{"formula": "crystalline InAs (F-43m) containing 6.25 Sb_As impurities per hundred As sites (1.1×10²¹ cm⁻³)", "case": "ordered doping with neutral centers, lattice parameters constrained to undoped r2SCAN+rVV10 values, excluding spin-orbit coupling", "xc": "LAK on r2SCAN geometries", "remark": "not checked against measurements", "doping-induced valence band edge shift (aligned at the host cores) [eV]": 0.070, "band-unfolding weight of the VBM state [%]": 97, "Sb character at the top of the valence band [%]": 11, "shift of the conduction band minimum on doping, referenced to the host atomic cores [eV]": 0.088, "spectral weight retained by the conduction band edge [%]": 98, "CBM weight on Sb [%]": 2.7}
{"formula": "Al2SbAs", "sg": "P-4m2", "case": "Sn on As's site, an ordered alloy", "xc": "r2SCAN+rVV10 with HSE06 band edges", "remark": "spin-orbit coupling matters here, and is left out; this method missed its lab check", "(0/-) charge transition level above the VBM [eV]": 0.43, "(0/-) charge transition level below the CBM [eV]": 0.90}
{"formula": "interstitial oxygen in amorphous indium gallium oxide (In:Ga = 3:1)", "case": "site whose relaxed q = 0 state is a peroxy group, bonds in Å: first O to Ga 2.07, In 2.25 and In 2.61, second O to In 2.05 and 2.19", "xc": "HISS", "remark": "a learned potential made the glass; not checked against measurements, and a related check on crystals missed; a single hole may be bound too weakly; one site in one model; a lower form of another sort isn't counted", "(0/-) charge transition level below the CBM [eV]": 1.02, "(0/-) charge transition level above the VBM [eV]": 2.21}
{"formula": "amorphous In-Ga-Zn oxide (In:Ga:Zn = 2:1:1)", "case": "O atom (bonded to 1 In and 2 Ga at 1.85 to 2.20 Å), defect-free, quenched sample 8", "xc": "LAK on r2SCAN geometries", "remark": "such values missed their lab check; a learned potential made the glass", "C_Q(¹⁷O) [MHz]": 5.41}
{"formula": "amorphous indium gallium zinc oxide with an atomic ratio of In:Ga:Zn = 1:1:2", "case": "H atom (of a hydroxyl; nearest O at 1.020 and 1.52 Å; its O has Zn at 1.96 Å (which has 4 O), Zn at 2.00 Å (5 O), In at 2.29 Å (6 O)) at interstitial H (charge +1; as a hydroxyl; nearest metals Zn at 2.4 Å, Zn at 2.4 Å, Zn at 2.5 Å, In at 2.7 Å and Zn at 2.8 Å)", "xc": "HSE06 on r2SCAN geometries", "remark": "such values missed their lab check, which had only other elements; a learned potential made the glass; includes a lasting rearrangement of the glass", "²H NMR quadrupolar coupling parameter C_Q [MHz]": 0.147, "electric field gradient asymmetry parameter": 0.06}
{"formula": "W", "sg": "Im-3m", "case": "ordered alloy with Zr substituting for 1 of 16 W atoms, uncharged W15Zr ordered cell, symmetry Pm-3m, pulled along [100] under uniaxial stress", "xc": "r²SCAN", "d(W–W) (most elongated W–W bond, tensile strain ε = 12.5%) [Å]": 3.683, "d(W–W) (most elongated W–W bond, tensile strain ε = 15%) [Å]": 3.806, "d(W–W) (most elongated W–W bond, tensile strain ε = 17.5%) [Å]": 3.931, "d(W–W) (most elongated W–W bond, tensile strain ε = 20%) [Å]": 4.064}
{"formula": "the reaction SiH3N(CH3)2* → N(CH3)2* + SiH3* on Si-terminated tetragonal MoSi2(112) precovered with 5.6 I per nm²", "case": "1.24 nm² cell", "xc": "harmonic transition-state theory on rev-vdW-DF2", "remark": "this method missed its lab check on clean surfaces' barriers; the surface itself rearranges; the layer rearranges into a higher form than its reference, and a lower one may exist; the search may have missed a lower arrangement of the layer; may be too fast, as any rise to the separated fragments isn't counted", "log10 k_fwd (s⁻¹) at 200 °C": -0.4, "log10 k_fwd (s⁻¹) at 300 °C": 1.9, "log10 k_fwd (s⁻¹) at 400 °C": 3.5, "common logarithm of the reaction probability per surface collision from the gas phase at 300 °C, layer blocking not included": -14.4}
{"formula": "fluorine incorporated in place of oxygen in an amorphous oxide of In, Ga and Zn in the atomic ratio 1:3:6", "case": "parent site O, CN = 4: Ga (1.84 Å), Zn (1.99, 2.01, 2.07 Å)", "xc": "DD-PBE0", "remark": "a learned potential made the glass; not checked against measurements; one site in one model", "Fermi level, counted upwards from the conduction band minimum, at which the ion takes two electrons and parts into a neutral O vacancy and a distant ion (charge +1) [eV]": 0.05}
{"formula": "otherwise clean GaAs(110) surface", "case": "reaction SH* → S* + H* (decomposition of an adsorbed fragment; the group's H moves to a surface As atom that is bonded to its site) at two bonded surface atoms (Ga-SH and As-H), in-plane supercell area 1.35 nm²", "xc": "rev-vdW-DF2//r2SCAN+rVV10", "remark": "r2SCAN+rVV10 missed its lab check on barriers", "activation energy Ea [eV]": 1.83, "reverse activation energy [eV]": 0.67}
{"formula": "Ir(PF3)4 + CH4 abstraction channel of the gas-phase IrH(PF3)4 + CH3 reaction", "xc": "ωB97M-V//ωB97X-D3(BJ)", "remark": "this method missed its lab check on transition metals' reaction enthalpies; strong spin-orbit coupling is left out", "298 K reaction enthalpy [kJ/mol]": -87.1, "ΔrG(100 °C, 1 bar) [kJ/mol]": -85.8, "ΔrG(200 °C, 1 bar) [kJ/mol]": -85.0, "ΔrG(300 °C, 1 bar) [kJ/mol]": -83.9, "ΔrG(400 °C, 1 bar) [kJ/mol]": -82.7}
{"formula": "Al-terminated Ni2Al3(10-11) with an adlayer of N(CH3)2", "case": "slab cell with a surface area of 1.21 nm²", "xc": "rev-vdW-DF2", "remark": "not checked against measurements", "integral formation energy per adsorbate at 5.8 nm⁻² coverage, vs. CH4(g), NH3(g) and H2(g) [eV]": 1.19}
{"formula": "a-HfO2 (6.7 OH/nm²)", "case": "C atom (in C4H10O3P; bonded to 2 H and 2 C; one of 2 alike) of reacted BuPO3H2 (split into C4H10O3P (on Hf) and H (on O)), adsorbate coverage of 0.42 per nm²", "xc": "r2SCAN ΔSCF on r2SCAN+rVV10 geometries", "remark": "not checked against measurements; one small patch, and a learned potential made the glass; other products may be lower", "core-level C 1s binding-energy shift (relative to C bonded to 2 H and 2 C in gaseous BuPO3H2, a mean over 2 such atoms) [eV]": -0.94, "initial-state part of the C 1s shift (relative to C bonded to 2 H and 2 C in gaseous BuPO3H2, a mean over 2 such atoms) [eV]": -0.22, "final-state (screening) part of the C 1s shift (relative to C bonded to 2 H and 2 C in gaseous BuPO3H2, a mean over 2 such atoms) [eV]": -0.72}